DFT results

trigonal GaMn3NbZr (No. 164) by r2SCAN meta-GGA => volume 15.7 Å³/atom
Mg2MnSnO6 (P63/mcm) by r2SCAN+U+rVV10 => volume 11.5 Å³/atom
monoclinic Zr2NiO5 (No. 14) by r2SCAN+U => volume 11.1 Å³/atom
CoInO2(TeO3) (P21/c) by r2SCAN+U+rVV10 => volume 12.3 Å³/atom